DFT-PBEsol run on PtNiCu3 in Imm2 finished: calculated bandgap energy = 0.00 eV
DFT-r2SCAN run on manganese thiogallate in R3m finished: mean density of states in a window of roughly ±0.2 eV centred on E_F = 0.187 states/eV per atom, spin polarization near the Fermi level = 21.58 %, largest single-site spin moment (m_max) = 4.176 Bohr magnetons
DFT-PBEsol run on Y2Pd6B in R-3m, (10-11) surface, 9.7 Å film (remark: doubtful) finished: mean density of states in a window of roughly ±0.2 eV centred on E_F = 0.321 states/eV per atom
PBEsol+DMFT run on Ca2MnWO6 in P21/c (remark: not the ground state) finished: maximum long-time d-shell magnetic moment in the paramagnetic phase = 4.776 Bohr magnetons, maximum equal-time d-shell moment = 4.799 Bohr magnetons
HSE12s run on (10-10)-oriented CePd₂In surface in P6₃/mmc, 4.0 Å film (remark: doubtful: it includes the strain energy of another functional's geometry) finished: γ_surf = 0.77 J/m²
PET-OMat-S (machine-learned potential) run on Ta2WCu in P4/mmm finished: G_Hill = 77.96 GPa, VRH-averaged elastic modulus E = 207.0 GPa, elastic stiffness constant C11 = 300.8 GPa, elastic stiffness constant C12 = 174.4 GPa, elastic stiffness constant C13 = 145.2 GPa, elastic stiffness constant C33 = 277.8 GPa
DFT-PBEsol run on (010)-oriented YZrSe₃ surface in P2₁/m, 3.8 Å film finished: valence band maximum below the vacuum level = 4.41 eV
DFT-PBEsol run on Hf₅TiMo₂C₄N₄ in C2 finished: formation enthalpy = -1.15 eV atom⁻¹